Calculated properties

| Crystal | Space group | Functional | Density of states N(E) averaged over approximately EF ± 0.4 eV [states/eV per atom] |
|---|---|---|---|
| CaIrAl3Ga3 | P4mm | LDA | 0.340 |